Simulation summary

AlVO3 (P21/m, monoclinic) by DFT-PBEsol (remark: not the ground state) -> bulk modulus 131 GPa
InTi2Hf3 (Cmmm, orthorhombic) by DFT-PBEsol -> bulk modulus 111 GPa
RuBaAs (P4/nmm, tetragonal) by DFT-r2SCAN -> bulk modulus 32 GPa
Zn3Ni2Sr (P6/mmm, hexagonal) by DFT-PBEsol -> bulk modulus 92 GPa
AlZr2N (C2/m, monoclinic) by PET-OMat-S (machine-learned potential) -> bulk modulus 122 GPa
V2Ti2C3N (R-3m, rhombohedral) by DFT-PBEsol -> bulk modulus 306 GPa
SnTi2PbO6 (Amm2, orthorhombic) by DFT-PBEsol -> bulk modulus 71 GPa
Ba2Li2PSb (P-6m2, hexagonal) by PET-OMat-S (machine-learned potential) -> bulk modulus 33 GPa
IrRuBaAs2 (I-4m2, tetragonal) by PET-MAD-S 1.6 (machine-learned potential) -> bulk modulus 79 GPa
Al2NiSr (R3m, rhombohedral) by PET-OMat-S (machine-learned potential) -> bulk modulus 55 GPa
Sr2ZnPBi (P21/m) by SevenNet-0+D3(BJ) (machine-learned potential) -> bulk modulus 32 GPa
B82-Zr2Al (P63/mmc) by DFT-HSE06 -> bulk modulus 109 GPa
Al3NiCoW3 (P-62c, hexagonal) by SevenNet-0 (machine-learned potential) -> bulk modulus 176 GPa
BiZr2O2 (I4/mmm, tetragonal) by SevenNet-l3i5 (machine-learned potential) -> bulk modulus 74 GPa
BiY3O4Se2 (Amm2, orthorhombic) by DFT-PBEsol -> bulk modulus 88 GPa
Cu6NiCo3 (C2, monoclinic) by SevenNet-0 (machine-learned potential) -> bulk modulus 159 GPa